Calculated properties

When a neutral Zr-on-Sc antisite in ScHfZr6 in Amm2 (32-atom cell, from the pure elements) is calculated with r2SCAN+SOC (remark: doubtful: it includes the strain energy of another functional's geometry), the formation enthalpy is 0.11 eV.